DFT results

## Hf2TiC2(001) slab in C2/m, 5.9 Å slab
PBEsol results
WF: 2.9 eV

## ordered In0.2Al0.8P0.2Sb0.8(100) slab in I-4, 9.6 Å slab
WC results
remark: doubtful: it includes the strain energy of another functional's geometry
specific surface energy: 0.9 J/m^2

## Sr2CuO2ClBr in I4mm, K_Sr (site 1 of 2), 1 out of 10
PBEsol results
D(E) averaged from about 0.4 eV below to about 0.4 eV above E_F: 0.205 states/eV per atom

## Sc5Co4Ga in P4/mmm
r²SCAN results
enthalpy of formation: -0.4 eV per atom

## Mg2FeGa3(10-10) slab in P63/mmc, 4.5 Å slab
PBEsol results
specific surface energy: 0.9 J/m^2

## Sr3Ag3Zn7Ga in P1, close pair
r2SCAN+SOC results
remark: doubtful: it includes the strain energy of another functional's geometry
pair interaction energy (negative = attractive): 0.036 eV

## Ba6Mg5Ag(100) slab in Cmmm, 9.0 Å slab
HISS results
D(E) averaged from about 0.2 eV below to about 0.2 eV above E_F: 0.967 states/eV per atom

## SrRh2Zn2 in Fmmm, In_Zn (5-fold site), 1 out of 12
HSE06 results
substitutional energy: -0.3 eV

## InCdGaF6 in P312, V_F (q = 0), periodic cell with 27 atoms
DD-RSH-CAM results
theoretical maximum gap around the Fermi energy: 3.426 eV
theoretical HOMO-LUMO gap: 2.722 eV
total spin magnetic moment of the cell: 1 μB
largest local spin magnetic moment μ_spin: 0.124 μB

## Sc2Se in P-3m1, O_i (q = 0), periodic cell with 27 atoms
PBEsol results
D(E) averaged from about 0.4 eV below to about 0.4 eV above E_F: 0.968 states/eV per atom

## Ca2YAgSe4 in P2/m
PBEsol results
conduction-band effective mass: 0.41 m0

## Ba2AuN(11-20) slab in R-3m, 6.0 Å slab
HSE12s+SOC results
ionization energy: 3.2 eV

## SnP2O6F2 in P-3, freestanding sheet, layer number N = 1
rev-vdW-DF2 results
enthalpy of formation: -2.3 eV per atom

## Cu3AsS4 in P-43m, Si_Cu, 1 out of 12
LDA results
remark: doubtful: it includes the strain energy of another functional's geometry
substitutional energy: -0.4 eV

## FeBiO4 in Cmmm, O_i (q = 0), periodic cell with 24 atoms
HSE12 results
remark: doubtful: the cells may be in different spin or electronic states, so their differences needn't come from the stated change
total spin magnetic moment of the cell: 16 μB

## Nb6MnRh in Pm-3
r2SCAN+rVV10 results
D(E) averaged from about 0.4 eV below to about 0.4 eV above E_F: 0.835 states/eV per atom

## Pd6Ge2As in P31m
r²SCAN results
unit-cell parameter a: 6.818 angstrom
lattice parameter c: 3.383 angstrom

## MgGa2Te4 in R-3m, freestanding sheet, layer count 2
HSE06+D3 results
cleavage energy E_cl: 0.2 J/m^2

## BaCaGa(101) slab in P4/nmm, 8.6 Å slab
PBEsol results
WF: 2.4 eV

## low cristobalite (SiO2)
r²SCAN results
unit-cell parameter a: 4.990 angstrom
lattice parameter c: 6.932 angstrom
experiment: a = 4.973, c = 6.927 Å (low cristobalite, from used silica brick, X-ray diffraction)

## In2BiSe4 in Imma, Ge_In (6-fold site), 1 out of 8
r²SCAN results
D(E) averaged from about 0.4 eV below to about 0.4 eV above E_F: 0.210 states/eV per atom

## RhPdZnGa(110) slab in P4mm, 10.7 Å slab
r²SCAN results
specific surface energy: 1.4 J/m^2

## LaScNiP2 in P63mc
MS0 results
remark: doubtful: the average over energy may be far from the value at the Fermi level itself, and can even change the other way
D(E) averaged from about 0.4 eV below to about 0.4 eV above E_F: 0.192 states/eV per atom

## Mg4Rh2Ag3 in P-3m1
HSEsol results
D(E) averaged from about 0.4 eV below to about 0.4 eV above E_F: 0.234 states/eV per atom